According to r2SCAN+U, Na3LiDy4Cu24O32 (Im-3) has a volume of 11 Å³ per atom.

At the G0W0 with the Bethe-Salpeter equation (from r2SCAN) level, Se16O31 (P1, triclinic) shows a computed optical gap by G0W0 and the Bethe-Salpeter equation of 1.91 eV and a computed binding energy of the exciton that the optical gap counts of 0.63 eV.

According to r2SCAN, the Pd4AgHg3 (113) surface (P4/mmm, tetragonal) has a surface energy of 1.1 J/m².

According to r2SCAN, the Be2BPN4 (213) surface (I-4, tetragonal) has a surface energy of 3.0 J/m².

At the r2SCAN level, MgZnAl4O8 (R3m, rhombohedral) shows a shear modulus of 116 GPa and a Young's modulus of 293 GPa.

At the r2SCAN level, TiTaC (P-1, triclinic) shows a bulk modulus of 205 GPa.

According to r2SCAN, YBiO4 (P2/c) has a density of 7.62 g/cm³, an energy above competing phases of -8 meV/atom and a cohesive energy of 5.17 eV/atom.

According to r2SCAN, the (101) surface of SnGe25Si14 (P-4) has a surface energy of 1.3 J/m².